IrN2Pb2Rh (space group Pmmm); GGA-PBEsol; formation energy 0.42 eV atom⁻¹
Ni3Si (space group Pm-3m); OFR2; formation energy -0.46 eV atom⁻¹; vs observed: formation enthalpy = -35.5 kcal/mol, or -0.385 eV/atom (298 K)
AuAlSeTe (space group I212121); r2SCAN+D4 (remark: doubtful: it includes the strain energy of another functional's geometry); formation energy -0.42 eV atom⁻¹
AgCsTe (space group P6_3/mmc); r²SCAN; formation energy -0.79 eV atom⁻¹
ordered K0.5Na0.5AgSe (space group P-3m1); r²SCAN; formation energy -0.77 eV atom⁻¹
AlCuPt2 (space group P4/mmm); HSE (remark: doubtful: it includes the strain energy of another functional's geometry); formation energy -0.85 eV atom⁻¹
Hf4CuGeN2 (space group P-6m2); GGA-PBEsol; formation energy -1.08 eV atom⁻¹
Mo2NbSi4Ti (space group Pm); r2SCAN+rVV10 (remark: doubtful: it includes the strain energy of another functional's geometry); formation energy -0.48 eV atom⁻¹